| Formula | System | Theory | Remark | ¹¹⁵In quadrupole coupling C_Q (eQV_zz/h) [MHz] |
|---|---|---|---|---|
| amorphous InGaZnO4 quenched at 270 K/ps | In atom (bonded to 5 O at 2.03 to 2.20 Å) (the lower in coupling of 2 such), melt-quench model no. 3, without defects | HSE06 on r²SCAN geometries | such values missed their lab check, which had only other elements; a learned potential made the glass | -228 |